Simulation summary

According to rev-vdW-DF2, Si2Cl6 adsorbed on Si-terminated C54-TiSi2(111) has a Cl-Si bond length within the adsorbate of 2.05 Å and a Si-Si bond length within the adsorbate of 2.37 Å.